Calculated properties

gas-phase reaction Ru(C2H5)Cp(CO) + SiH3OH → RuH(OSiH3)(C2H5)Cp(CO), second reactant: a molecular model of a lone silanol, in its smallest model; surface modeled: silica by r2SCAN-D4//ωB97X-D3(BJ) (remark: not checked against measurements; a species has a lower, rearranged form) => reaction enthalpy at 298 K 16.8 kJ/mol
gas-phase reaction Mo(NEt2)5 → Mo(NHEt)(NEt2)4 + C2H4 by PBE0-D3(BJ) (remark: not checked against measurements) => reaction enthalpy at 298 K 49.2 kJ/mol, reaction entropy at 298 K and 1 bar 194 J/(mol K)
gas-phase reaction Al(CH3CH(CH2)CH3)2Cl → AlH(CH3CH(CH2)CH3)Cl + CH3C(CH2)CH3 by rev-vdW-DF2//PBE0-D3(BJ) (remark: the same calculation in ωB97M-V missed its lab check) => reaction enthalpy at 298 K 98.4 kJ/mol
gas-phase reaction PtCl2(CO)2 → PtCl(CO)2 + Cl by optB88-vdW//PBE0-D3(BJ) (remark: not checked against measurements) => reaction enthalpy at 298 K 319.1 kJ/mol
gas-phase reaction AlH2(iBu) → AlH + isobutane by ωB97M-V//PBE0-D3(BJ) (remark: not checked against measurements) => reaction enthalpy at 298 K 102.1 kJ/mol, Gibbs energy of reaction at 298 K and 1 bar 65 kJ/mol, Gibbs energy of reaction at 500 K and 1 bar 39 kJ/mol, Gibbs energy of reaction at 700 K and 1 bar 14 kJ/mol
gas-phase reaction cyclo[CH(CH(CH3)2)CH2CH2CH(CH3)CH2CH2] → cyclo[C(CH3)CH2CH2CH(CH(CH3)2)CH2CH] + H2 by rev-vdW-DF2//PBE0-D3(BJ) (remark: not checked against measurements) => reaction enthalpy at 298 K 92.4 kJ/mol
gas-phase reaction Al(N(CH3)2)F2 → Al(N(CH3)2)F + F by RPBE//PBE0-D3(BJ) (remark: not checked against measurements) => reaction enthalpy at 298 K 618.5 kJ/mol
gas-phase reaction cyclo[C(CH2CH3)(SiH3)CHCHCHCH] → cyclo[C(CHCH3)CHCHCHCH] + SiH4 by r2SCAN+rVV10//PBE0-D3(BJ) (remark: not checked against measurements) => reaction enthalpy at 298 K 97.7 kJ/mol
the gas-phase silylation SnCl4 + SiH4 → Sn(SiH3)Cl3 + HCl by PBE0-D3(BJ)//ωB97X-D3(BJ) (remark: not checked against measurements) => reaction enthalpy at 298 K 22.9 kJ/mol
gas-phase reaction GeH3(NHtBu) → GeH3(NH2) + Me2C=CH2 by ωB97M-V//PBE0-D3(BJ) (remark: not checked against measurements) => reaction enthalpy at 298 K 62.8 kJ/mol, Gibbs energy of reaction at 298 K and 1 bar 10 kJ/mol, Gibbs energy of reaction at 500 K and 1 bar -26 kJ/mol, Gibbs energy of reaction at 700 K and 1 bar -62 kJ/mol
homogeneous gas reaction SiHCl3 + SiCl3 → SiHCl2 + SiCl4 (abstraction route) by CCSD(T)//ωB97X-D3(BJ) => reaction enthalpy at 298 K 4.7 kJ/mol
the gas-phase reaction cyclo[CH(CH2CH3)CH2CH2CH2CH2] → cyclo[C(CH2CH3)CH2CH2CH2CH] + H2 by PBE0-D3(BJ) (remark: not checked against measurements) => reaction enthalpy at 298 K 114.2 kJ/mol, reaction entropy at 298 K and 1 bar 117 J/(mol K)
the gas-phase reaction Al(dmap)Cl2 → Al(dmap)Cl + Cl, dmap: 1-dimethylamino-2-propoxide by rev-vdW-DF2//PBE0-D3(BJ) (remark: not checked against measurements) => reaction enthalpy at 298 K 502.9 kJ/mol
the gas-phase reaction Al(Me-amd)(C2H5)2 → Al(Me-amd)(C2H5)(CH2) + CH3, Me-amd: N,N'-dimethylacetamidinate by ωB97M(2)//PBE0-D3(BJ) (remark: not checked against measurements) => reaction enthalpy at 298 K 354.3 kJ/mol
gas-phase reaction Rh(MeCp)(chd) → Rh(MeCp) + chd, chd: 1,3-cyclohexadiene by CCSD(T)//PBE0-D3(BJ) (remark: not checked against measurements) => reaction enthalpy at 298 K 363.9 kJ/mol
gas-phase oxidative-addition pathway from IrCl3 + NH3 to IrH(NH2)Cl3 by r2SCAN-D4//ωB97X-D3(BJ) (remark: the same calculation in ωB97M-V missed its lab check on transition metals' reaction enthalpies; a ground state's spin is unsure; strong spin-orbit coupling is left out) => reaction enthalpy at 298 K -62.8 kJ/mol
gas-phase reaction Al(N(CH3)2)2(acac) → Al(N(CH3)2)(acac) + N(CH3)2, acac: acetylacetonate by r2SCAN-D4//PBE0-D3(BJ) (remark: not checked against measurements) => reaction enthalpy at 298 K 338.4 kJ/mol
the gas-phase ligand exchange Al(CH3)2Cl + AlCl3 → Al(CH3)Cl2 + Al(CH3)Cl2 by r2SCAN-D4//ωB97X-D3(BJ) (remark: not checked against measurements) => reaction enthalpy at 298 K -18.2 kJ/mol
gas-phase ligand exchange between GeCl4 and SiH2I2 to form GeCl3I and SiH2ClI by r2SCAN-D4//ωB97X-D3(BJ) (remark: not checked against measurements) => reaction enthalpy at 298 K -21.1 kJ/mol
gas-phase reaction Si(CH3)3(N(C(CH3)(NCH(CH3)2))(CH(CH3)2)) → Si(CH3)3(N(C(CH3)(N))(CH(CH3)2)) + CH3CHCH3 by RPBE//PBE0-D3(BJ) (remark: not checked against measurements) => reaction enthalpy at 298 K 246.5 kJ/mol
gas-phase reaction AlH2(CH3O) → AlH(CH3O) + H by optB88-vdW//PBE0-D3(BJ) (remark: not checked against measurements) => reaction enthalpy at 298 K 342.8 kJ/mol
gas-phase reaction SiH2Me2 + HF → SiH2MeF + CH4 by ωB97M(2)//PBE0-D3(BJ) => reaction enthalpy at 298 K -138.0 kJ/mol
gas-phase reaction Lu(OEt)3 → Lu(OH)(OEt)2 + C2H4 by ωB97M(2)//PBE0-D3(BJ) (remark: not checked against measurements) => reaction enthalpy at 298 K 59.0 kJ/mol
gas-phase reaction In(OEt)3 + H2O → In(OH)(OEt)2 + EtOH by CCSD(T)//PBE0-D3(BJ) (remark: not checked against measurements) => reaction enthalpy at 298 K 4.0 kJ/mol
the gas-phase addition MoO2I2 + Si2H6 → MoO(SiH3O)(SiH3)I2 by PW6B95-D3(BJ)//ωB97X-D3(BJ) (remark: not checked against measurements) => reaction enthalpy at 298 K -78.1 kJ/mol
gas-phase reaction FeCp2 + HF → FeCpF + CpH by PBE0-D3(BJ) (remark: not checked against measurements) => reaction enthalpy at 298 K 52.9 kJ/mol, reaction entropy at 298 K and 1 bar 105 J/(mol K)
gas-phase protolysis Ru(C2H5)Cp(CO)2 + HCOOH → Ru(C2H5)(HCOO)(CO)2 + CpH by PBE0-D3(BJ)//ωB97X-D3(BJ) (remark: the same calculation in ωB97M-V missed its lab check on transition metals' reaction enthalpies) => reaction enthalpy at 298 K 89.7 kJ/mol
gas-phase silylation reaction Ta(CH3)3Cl2 + SiH4 → Ta(SiH3)(CH3)3Cl + HCl by ωB97M-V//ωB97X-D3(BJ) (remark: not checked against measurements) => reaction enthalpy at 298 K 177.2 kJ/mol, Gibbs energy of reaction at 100 °C and 1 bar 174.6 kJ/mol, Gibbs energy of reaction at 200 °C and 1 bar 172.8 kJ/mol, Gibbs energy of reaction at 300 °C and 1 bar 170.5 kJ/mol, Gibbs energy of reaction at 400 °C and 1 bar 168.0 kJ/mol
gas-phase reaction HfBr4 + HF → HfFBr3 + HBr by ωB97M-V//PBE0-D3(BJ) => reaction enthalpy at 298 K -26.4 kJ/mol, Gibbs energy of reaction at 298 K and 1 bar -32 kJ/mol, Gibbs energy of reaction at 500 K and 1 bar -38 kJ/mol, Gibbs energy of reaction at 700 K and 1 bar -43 kJ/mol
gas-phase reaction Sb(OiPr)3 → SbH(OiPr)2 + Me2CO by ωB97M-V//PBE0-D3(BJ) (remark: not checked against measurements) => reaction enthalpy at 298 K 108.1 kJ/mol, Gibbs energy of reaction at 298 K and 1 bar 51 kJ/mol, Gibbs energy of reaction at 500 K and 1 bar 11 kJ/mol, Gibbs energy of reaction at 700 K and 1 bar -30 kJ/mol
gas-phase reaction InH2(SMe) → InH + MeSH by PBE0-D3(BJ) (remark: not checked against measurements) => reaction enthalpy at 298 K 92.9 kJ/mol, reaction entropy at 298 K and 1 bar 128 J/(mol K)
gas-phase reaction Rh(CH2CHCHCH2)Cp → Rh(CH2CHCHCH)Cp + H by RPBE//PBE0-D3(BJ) (remark: not checked against measurements) => reaction enthalpy at 298 K 369.3 kJ/mol